Computed values

Formula  Symmetry  System  Functional  Remark  Result
layered hexagonal AlN co-doped with 8.33 cat% Ca and 8.33 cat% Ge, held flat  -  0 GPa, Al40Ca4Ge4N48 quasirandom supercell, single configuration  r2SCAN+rVV10  -  volume per cation site 20.54 Å³; c/a ratio 1.260
amorphous indium gallium zinc oxide with an atomic ratio of In:Ga:Zn = 4:2:3  -  O atom (bonded to 2 In and 1 Zn; 2.96 Å from the defect) at interstitial H (charge -1; as H on metal; nearest metals In at 1.8 Å, In at 2.0 Å, Ga at 2.8 Å, Zn at 3.3 Å and Zn at 3.4 Å)  HSE06 on r2SCAN geometries  such values missed their lab check; a learned potential made the glass; usually not the lowest form at this charge; includes a lasting rearrangement of the glass  quadrupole coupling C_Q of ¹⁷O 6.13 MHz
Ni12Li2P7  P-6, #174  structure optimized with r2SCAN  LAK  -  mean Fermi velocity 2.84 ×10⁵ m/s
bare bixbyite In2O3(111)  -  ligand transfer O* + COF2 → O-COF* + F*, which hands F to a top In atom (originally bonded to 5 O), 1.78 nm² cell  r2SCAN+rVV10  -  zero-point correction to the adsorption energy before reaction 0.05 eV; zero-point correction to the reaction energy (from the separated reactants to the product) 0.05 eV